DFT results

crystal; system; functional; remark; result
a-InGaZnO (In:Ga:Zn = 4:1:1); O atom (bonded to 1 In and 2 Ga at 1.85 to 2.13 Å), sample 1, generated by quenching, no defect introduced; LAK on r2SCAN geometries; "such values missed their lab check; a learned potential made the glass"; quadrupole coupling C_Q of ¹⁷O 4.92 MHz
amorphous gallium zinc oxide with an atomic Ga:Zn ratio of 1:2; "O atom (bonded to 1 Ga and 3 Zn; 3.01 Å from the defect) at an O vacancy (charge 0; the missing O was bonded to 2 Ga and 1 Zn; nearest metals Ga at 1.6 Å, Ga at 1.6 Å, Zn at 2.9 Å, Zn at 3.4 Å and Zn at 3.4 Å)"; LAK on r2SCAN geometries; "such values missed their lab check; a learned potential made the glass; includes a lasting rearrangement of the glass; the sign means little, as η is near 1"; quadrupole coupling C_Q of ¹⁷O 1.34 MHz
amorphous In-Ga-Zn oxide (In:Ga:Zn = 1:3:2); O atom (bonded to 1 In and 2 Ga at 1.79 to 2.30 Å), defect-free, quenched sample 7; r2SCAN with semicore states; "such values missed their lab check; a learned potential made the glass"; quadrupole coupling C_Q of ¹⁷O 5.79 MHz
a-InGaZnO (In:Ga:Zn = 3:2:1); "O atom (bonded to 1 In, 2 Ga and 1 Zn; 2.84 Å from the defect) at an O vacancy holding two H (charge +2; as one H on metal and a hydroxyl; the missing O was bonded to 2 In, 1 Ga and 1 Zn; nearest metals Ga at 1.9 Å, Zn at 2.4 Å, In at 2.7 Å, In at 3.0 Å and In at 3.7 Å)"; r²SCAN; "such values missed their lab check; a learned potential made the glass"; "quadrupole coupling C_Q of ¹⁷O 1.14 MHz; field-gradient asymmetry η 0.54"